Yb(CH3ON)2(HCO2)3 (C2) / r²SCAN / E$_{form}$ -1.01 eV/atom
GaAg$_{2}$Ca$_{2}$ (Immm) / r²SCAN / E$_{form}$ -0.38 eV/atom
Mn$_{2}$Si (Pnma) / r²SCAN / E$_{form}$ -0.27 eV/atom
Pd$_{2}$YAs$_{2}$ (P4/nmm) / r²SCAN / E$_{form}$ -0.84 eV/atom
IrCoMg$_{4}$La$_{2}$ (Amm2) / r²SCAN / E$_{form}$ -0.26 eV/atom
Pd$_{8}$TiSb$_{2}$ (Immm) / r²SCAN / E$_{form}$ -0.49 eV/atom
Cu$_{2}$Nd$_{2}$O$_{5}$ (Pbam) / r²SCAN+U / E$_{form}$ -2.40 eV/atom
SnGa$_{2}$In$_{9}$ (P4/mmm) / r²SCAN / E$_{form}$ 0.06 eV/atom
CuMgMn3O8 (Cm) / r²SCAN+U / E$_{form}$ -1.83 eV/atom
In$_{2}$Au$_{8}$Cr (Immm) / r²SCAN / E$_{form}$ -0.10 eV/atom
Rh$_{2}$BaSi (Pmmn) / r²SCAN / E$_{form}$ -0.66 eV/atom
ScZrAl2 (Amm2) / r²SCAN / E$_{form}$ -0.46 eV/atom
ZrCu$_{2}$RbCl$_{8}$ (P-1) / r²SCAN+rVV10 / E$_{form}$ -1.60 eV/atom
Sn$_{2}$Ga$_{4}$RhLa$_{2}$ (I4/mmm) / r²SCAN / E$_{form}$ -0.66 eV/atom
BaYbMgAs2 (Cmc21) / r²SCAN+rVV10 / E$_{form}$ -1.31 eV/atom
arsenopyrite-type IrN$_{2}$ / r²SCAN / E$_{form}$ 0.31 eV/atom